a-In–Ga–Zn–O with cation ratio In:Ga:Zn = 5:1:6, O atom (bonded to 1 In, 1 Ga and 1 Zn; 3.42 Å from the defect) at interstitial H (charge +1; as a hydroxyl; nearest metals Zn at 2.3 Å, In at 2.4 Å, In at 2.5 Å, Zn at 2.6 Å and In at 3.0 Å) by HSE06 on r2SCAN geometries (remark: such values missed their lab check; a learned potential made the glass) → ¹⁷O QCC (C_Q) 5.25 MHz
orthorhombic TaRh2 (Pnma, No. 62), r2SCAN cell and atomic positions, with c > a > b by HSE06 → ballistic-limit conductance per cross-sectional area, current crossing the (001) plane 0.331 ×10¹⁵ S/m², ballistic-limit conductance per cross-sectional area, current crossing the (100) plane 0.238 ×10¹⁵ S/m², ballistic-limit conductance per cross-sectional area, current crossing the (010) plane 0.271 ×10¹⁵ S/m², ballistic-limit conductance per cross-sectional area, current crossing the (110) plane 0.257 ×10¹⁵ S/m², ballistic-limit conductance per cross-sectional area, current crossing the (101) plane 0.262 ×10¹⁵ S/m², ballistic-limit conductance per cross-sectional area, current crossing the (011) plane 0.280 ×10¹⁵ S/m²